Computed values

## amorphous InGaZnO4, O atom (bonded to 2 In and 1 Ga; 2.87 Å from the defect) at an O vacancy holding one H (charge -1; as H on metal; the missing O was bonded to 3 In and 1 Zn; nearest metals Zn at 1.6 Å, In at 1.9 Å, In at 2.4 Å, In at 2.4 Å and Ga at 3.5 Å)
r²SCAN results
remark: not checked against measurements; a learned potential made the glass; metals trap two of the electrons, and in HSE06 such forms are almost never as stable as charge +1; without the cell's charged background, about 0.2 eV higher per unit of positive charge; with the core hole its sign may differ
initial-state O 1s binding-energy shift (relative to its element's mean in the defect-free film): -0.35 eV
initial-state O 1s binding-energy shift (relative to the same atom without the defect): 0.03 eV

## non-crystalline In–Ga–Zn oxide with [In]:[Ga]:[Zn] = 4:2:3, O atom (neighbours In at 2.06 Å (which has 5 O), Zn at 2.07 Å (4 O), In at 2.13 Å (5 O), In at 2.30 Å (6 O); 2.76 Å from the defect) at interstitial H (charge -1; as H on metal; nearest metals Zn at 1.7 Å, Zn at 1.8 Å, In at 2.4 Å, In at 3.2 Å and Ga at 3.2 Å)
r²SCAN results
remark: not checked against measurements; a learned potential made the glass; usually not the lowest form at this charge; includes a lasting rearrangement of the glass; without the cell's charged background, about 0.2 eV higher per unit of positive charge; with the core hole its sign may differ
initial-state O 1s binding-energy shift (relative to its element's mean in the defect-free film): -0.17 eV
initial-state O 1s binding-energy shift (relative to the same atom without the defect): -0.75 eV